1. amorphous InGaZnO4 of low density (4.75 g/cm³), O atom (bonded to 1 In and 2 Ga; 2.93 Å from the defect) at an O vacancy holding one H (charge +1; as H on metal; the missing O was bonded to 1 In, 2 Ga and 1 Zn; nearest metals Ga at 1.9 Å, Ga at 2.2 Å, In at 2.3 Å, Zn at 2.5 Å and Ga at 3.0 Å): r2SCAN meta-GGA (remark: not checked against measurements; a learned potential made the glass; without the cell's charged background, about 0.2 eV higher per unit of positive charge; with the core hole its sign may differ) O 1s BE shift (initial state only) vs. mean O BE of the defect-free film -0.04 eV, initial-state ΔBE(O 1s) vs. the same atom without the defect 0.21 eV